Within rev-vdW-DF2, the reaction Ni(Me-amd)2* → Ni(CH3NC(CH3)NCH2)(Me-amd)* + H* on Al/Ni-terminated NiAl(110) precovered with 21.9 Ni per nm² (1.64 nm² cell, Me-amd: N,N'-dimethylacetamidinate) (remark: this method missed its lab check on clean surfaces' barriers; the surface itself rearranges; the program warned about an electronic state) is found to have an activation energy (Ea) relative to the adsorbed reactant state of 0.61 eV.

the reaction HCOOH* → HCO* + OH* on Mo(321) precovered with 5.4 I per nm² (1.11 nm² cell) was studied in optB88-vdW//rev-vdW-DF2 (remark: the same calculation in rev-vdW-DF2 missed its lab check on clean surfaces' barriers; the layer rearranges into a higher form than its reference, and a lower one may exist), where its activation energy (Ea) relative to the adsorbed reactant state equals 0.35 eV, its reverse activation barrier from the separately adsorbed products equals 1.89 eV and its transition-state destabilisation relative to the clean surface, both energies referenced to the gas (positive = less stable) equals 1.40 eV.